Computed values

HSE06 ΔSCF on r2SCAN+rVV10 geometries run on pristine (110) facet of rutile-type TiO2, N atom (in C6H14N; bonded to 2 C, and to Ti of the surface) of the adsorbed product of the step SiH3(NiPr2) → SiH3* + NiPr2*, adsorption density 0.87 nm⁻² (remark: not checked against measurements; the product may have lower forms) finished: N 1s BE shift from the gas-phase SiH3(NiPr2) value for N with bonds to 2 C and Si = -0.31 eV
LAK on r2SCAN geometries run on non-crystalline In–Ga–Zn oxide with [In]:[Ga]:[Zn] = 5:1:3, O atom (bonded to 3 In and 1 Zn; 2.50 Å from the defect) at interstitial H (charge +1; as a hydroxyl; nearest metals In at 2.6 Å, In at 2.6 Å, In at 2.7 Å, In at 2.7 Å and In at 2.8 Å) (remark: such values missed their lab check; a learned potential made the glass) finished: nuclear quadrupole coupling constant C_Q of ¹⁷O = -1.81 MHz